NH3* → NH2* + H* on ethylbenzene-precovered Ru(0001) (1.3 molecules/nm²), 1.59 nm² cell, PhEt: ethylbenzene | harmonic transition-state theory on RPBE//rev-vdW-DF2 | log10 of the forward rate constant in s⁻¹ (200 °C) -2.5 | log10 of the forward rate constant in s⁻¹ (300 °C) 0.2 | log10 of the forward rate constant in s⁻¹ (400 °C) 2.1 | log10 of the backward rate constant in s⁻¹ (300 °C, per site at unit coverages) -0.4 | log10 of the reaction probability per collision from the gas (300 °C, if the layer doesn't block it) -12.3
H loss from cyclo[C(CH2CH3)CH2CH2CH2CH2CH2]* to the surface, giving cyclo[C(CH2CH3)CH2CH2CH2CH2CH]* + H*, on Mo(321) | harmonic transition-state theory on optB88-vdW//rev-vdW-DF2 (remark: the same calculation in rev-vdW-DF2 missed its lab check on barriers) | log10 of the forward rate constant in s⁻¹ (200 °C) 12.0 | log10 of the forward rate constant in s⁻¹ (300 °C) 12.2 | log10 of the forward rate constant in s⁻¹ (400 °C) 12.4 | log10 of the backward rate constant in s⁻¹ (300 °C, per site at unit coverages) 5.0
reaction CH2NH* → CH2* + NH* on Si-terminated PtSi(011) (axes b < a < c) | harmonic transition-state theory on optB88-vdW//rev-vdW-DF2 (remark: the same calculation in rev-vdW-DF2 missed its lab check on barriers) | log10 of the forward rate constant in s⁻¹ (200 °C) -2.9 | log10 of the forward rate constant in s⁻¹ (300 °C) 0.1 | log10 of the forward rate constant in s⁻¹ (400 °C) 2.3 | log10 of the reaction probability per collision from the gas (300 °C) -0.4
reaction Ir(acac)3* → Ir(CH3C(O)CC(CH3)O)(acac)2* + H* on Ir(111) precovered with 1.2 acac per nm², 1.61 nm² cell, acac: acetylacetonate | harmonic transition-state theory on r2SCAN+rVV10//rev-vdW-DF2 (remark: the same calculation in rev-vdW-DF2 missed its lab check on clean surfaces' barriers; may be too fast, as any rise to the separated fragments isn't counted) | log10 of the forward rate constant in s⁻¹ (200 °C) 11.5 | log10 of the forward rate constant in s⁻¹ (300 °C) 11.8 | log10 of the forward rate constant in s⁻¹ (400 °C) 12.1
reaction Co(iPr-amd)2* + H* → Co(iPr-amd)* + HiPr-amd* on Co(0001), HiPr-amd: N,N'-diisopropylacetamidine, iPr-amd: N,N'-diisopropylacetamidinate | harmonic transition-state theory on optB88-vdW//rev-vdW-DF2 (remark: the same calculation in rev-vdW-DF2 missed its lab check on barriers; the saddle is only one stage's, and another may be higher; the barrier may be far too high, as the path may not begin at the reactant's lowest pose; DFT didn't follow the whole path) | log10 of the forward rate constant in s⁻¹ (200 °C, per site at unit coverages) -14.2 | log10 of the forward rate constant in s⁻¹ (300 °C, per site at unit coverages) -9.8 | log10 of the forward rate constant in s⁻¹ (400 °C, per site at unit coverages) -6.7 | log10 of the backward rate constant in s⁻¹ (300 °C, per site at unit coverages) -8.6
loss of SiCl from adsorbed cyclo[CH(SiCl)CHCHCHCH] to give Cp(ads) and SiCl(ads) on hexagonal MoSi2(10-11) terminated by silicon | harmonic transition-state theory on r2SCAN+rVV10//rev-vdW-DF2 (remark: the same calculation in rev-vdW-DF2 missed its lab check on barriers) | log10 of the forward rate constant in s⁻¹ (200 °C) 3.3 | log10 of the forward rate constant in s⁻¹ (300 °C) 5.1 | log10 of the forward rate constant in s⁻¹ (400 °C) 6.4 | log10 of the backward rate constant in s⁻¹ (300 °C, per site at unit coverages) 6.8
loss of one H atom from adsorbed CH3CHCH to the surface, forming CH3CCH* and H*, on Si-terminated NiSi2(111) | harmonic transition-state theory on optB88-vdW//rev-vdW-DF2 (remark: the same calculation in rev-vdW-DF2 missed its lab check on barriers) | log10 of the forward rate constant in s⁻¹ (200 °C) -1.4 | log10 of the forward rate constant in s⁻¹ (300 °C) 0.9 | log10 of the forward rate constant in s⁻¹ (400 °C) 2.5 | log10 of the backward rate constant in s⁻¹ (300 °C, per site at unit coverages) 5.1
*CH3NH → *CH2NH + *H over Ni(111) | harmonic transition-state theory on optB88-vdW//rev-vdW-DF2 (remark: the same calculation in rev-vdW-DF2 missed its lab check on barriers) | log10 of the forward rate constant in s⁻¹ (200 °C) 5.8 | log10 of the forward rate constant in s⁻¹ (300 °C) 7.1 | log10 of the forward rate constant in s⁻¹ (400 °C) 7.9 | log10 of the backward rate constant in s⁻¹ (300 °C, per site at unit coverages) 7.9
the reaction CH3C(CH)(CH2)NH2* → CH3C(C)(CH2)NH2* + H* on Mo/N-terminated β-Mo2N(001) | harmonic transition-state theory on rev-vdW-DF2 (remark: this method missed its lab check on barriers) | log10 of the forward rate constant in s⁻¹ (200 °C) 11.1 | log10 of the forward rate constant in s⁻¹ (300 °C) 11.5 | log10 of the forward rate constant in s⁻¹ (400 °C) 11.8 | log10 of the backward rate constant in s⁻¹ (300 °C, per site at unit coverages) 7.6
reaction Rh(acac)(CO)2* → Rh(acac)(CO)* + CO* on Rh(111), acac: acetylacetonate | harmonic transition-state theory on RPBE//rev-vdW-DF2 | log10 of the forward rate constant in s⁻¹ (200 °C) 10.6 | log10 of the forward rate constant in s⁻¹ (300 °C) 11.0 | log10 of the forward rate constant in s⁻¹ (400 °C) 11.3 | log10 of the backward rate constant in s⁻¹ (300 °C, per site at unit coverages) 9.3 | log10 of the reaction probability per collision from the gas (300 °C) -2.6
dissociation of adsorbed AlFI2 into adsorbed AlI2 and F on the Al/Rh-terminated RhAl(110) surface | harmonic transition-state theory on optB88-vdW//rev-vdW-DF2 (remark: the same calculation in rev-vdW-DF2 missed its lab check on barriers; a bond is so stretched that an adsorbate may be little more than its pieces; only an estimate, as no saddle converged) | log10 of the forward rate constant in s⁻¹ (200 °C) -0.1 | log10 of the forward rate constant in s⁻¹ (300 °C) 2.1 | log10 of the forward rate constant in s⁻¹ (400 °C) 3.6
the reaction Ti(NH)I3* → TiI3* + NH* on N/Ti-terminated TiN(100) | harmonic transition-state theory on optB88-vdW//rev-vdW-DF2 (remark: the same calculation in rev-vdW-DF2 missed its lab check on barriers) | log10 of the forward rate constant in s⁻¹ (200 °C) -13.9 | log10 of the forward rate constant in s⁻¹ (300 °C) -9.1 | log10 of the forward rate constant in s⁻¹ (400 °C) -5.8 | log10 of the backward rate constant in s⁻¹ (300 °C, per site at unit coverages) 6.9
CH3CH* → CH2CH* + H* on the Sc/Si-terminated ScSi(010) surface (lattice constants c < a < b) | harmonic transition-state theory on RPBE//rev-vdW-DF2 | log10 of the forward rate constant in s⁻¹ (200 °C) 8.5 | log10 of the forward rate constant in s⁻¹ (300 °C) 9.2 | log10 of the forward rate constant in s⁻¹ (400 °C) 9.6 | log10 of the backward rate constant in s⁻¹ (300 °C, per site at unit coverages) 5.0
reaction AlH2(acac)* → AlH2* + acac* on Al-terminated θ-CuAl2(001), acac: acetylacetonate | harmonic transition-state theory on optB88-vdW//rev-vdW-DF2 (remark: the same calculation in rev-vdW-DF2 missed its lab check on barriers; the surface itself rearranges; DFT didn't follow the whole path) | log10 of the forward rate constant in s⁻¹ (200 °C) 1.9 | log10 of the forward rate constant in s⁻¹ (300 °C) 3.9 | log10 of the forward rate constant in s⁻¹ (400 °C) 5.3 | log10 of the backward rate constant in s⁻¹ (300 °C, per site at unit coverages) 6.0
dissociation of adsorbed SiCl3N(CH3)2 into adsorbed SiCl2N(CH3)2 and Cl on the Co/Si-terminated CoSi(100) surface | harmonic transition-state theory on rev-vdW-DF2 (remark: this method missed its lab check on barriers; an adsorbed state has a lower form, perhaps behind a barrier; DFT didn't follow the whole path) | log10 of the forward rate constant in s⁻¹ (200 °C) 8.7 | log10 of the forward rate constant in s⁻¹ (300 °C) 9.1 | log10 of the forward rate constant in s⁻¹ (400 °C) 9.4
the reaction SiClF2* → SiClF* + F* on Si-terminated TaSi2(10-12) | harmonic transition-state theory on RPBE//rev-vdW-DF2 | log10 of the forward rate constant in s⁻¹ (200 °C) 10.0 | log10 of the forward rate constant in s⁻¹ (300 °C) 10.4 | log10 of the forward rate constant in s⁻¹ (400 °C) 10.7